First-principles data

When a two-dimensional (2D) nanosheet of HfTe4V is calculated with GGA-PBEsol, the mean distance to the nearest neighbour is 2.745 Å, the height between the outermost atoms is 3.616 Å, the lattice constant a is 3.722 Å, the lattice constant b is 6.402 Å and the mean distance from the Te site to its 3 nearest neighbours is 2.778 Å. We ran HSE on a two-dimensional (2D) nanosheet of aluminum iodide (ε_biax = +1% in plane) (remark: doubtful: the step to a band edge, which was taken from another method's bands, may not hold here) and found that its ionization energy is 6.96 eV. We ran GGA-PBE on naquite (iron monosilicide) (2 GPa) and found that its lowest optical phonon at the zone centre (negative if imaginary) is 209.2 cm⁻¹. We ran GGA-PBE on hexagonal C2NbSi [P63mc] and found that its volume is 12.4 Å³ per atom. When cubic GaLa2O6Sc [Fm-3m] (20 GPa) is calculated with GGA-PBEsol, the volume is 11.2 Å³ per atom. When trigonal ordered GaTe0.75S0.25 [P3m1] is calculated with PBE+D3(BJ), the volume is 27.8 Å³ per atom. When trigonal Ag2Au9CuIn3 [P3m1] is calculated with GGA-PBE, the density of states within about 0.4 eV of the Fermi level is 0.327 states/eV per atom. We ran PET-OMat-S (machine-learned potential) on orthorhombic N5Nb2Ru2Zr [Imm2] (remark: without LO-TO splitting) and found that its highest zone-center phonon is 556 cm⁻¹.